(10-11) Ga3Se surface in R-3m, #166 / r2SCAN+rVV10 / surface energy: 0.53 J/m2
CaCuN in P42/mmc, #131 / hybrid DFT (HSE06) / calculated least direct gap: 1.42 eV
Fe13Co3 in P4/mmm, #123 / DFT (r2SCAN) / volume: 11.5 Å³/atom
Y2ZnO4 in C2/m, #12 / r2SCANh / static dielectric constant: 15.2
Y3Ni2Zn9 in Immm, #71 / Meep, on r2SCAN+rVV10 / wire-grid extinction ratio at 365 nm: 20.2 dB / wire-grid transmittance at 365 nm: 64 %
Pb4Hf3TeO13 in R3m, #160 / DD-RSH-CAM with spin-orbit coupling / calculated excess of the least direct gap over the band gap by DD-RSH-CAM: 0.89 eV
BiS2 in C2/m, (20-3) surface / r2SCAN+D4 (remark: may be polar) / surface energy: 0.53 J/m2
Sr4SnN4 in P21/c, #14 / DFT (r2SCAN) / volume: 19.5 Å³/atom